First-principles data

1. Mn2VSbTe5 (P3m1), sheet, 1 layer: LDA total magnetic moment per atom 1.3 μB/atom